2H-tungsten diselenide (P63/mmc), Ce_{W}, atoms exchanged with reservoirs of the pure elements by HSE06 (remark: a hybrid suits this metal reservoir poorly; not checked against measurements) => formation energy with the Fermi level at midgap -0.78 eV, favoured charge state with the Fermi energy at the middle of the band gap -2 e, E_f(q = 0, EF = E_VBM) -0.20 eV, E_f(q = -1, EF = E_VBM) 0.00 eV, E_f(q = -2, EF = E_VBM) 0.73 eV